First-principles data

[DFT (r2SCAN)] Y7InO12 (Pm, monoclinic): mean Y–neighbor distance (6 nearest neighbors) = 2.321 angstrom, mean In–neighbor distance (6 nearest neighbors) = 2.276 angstrom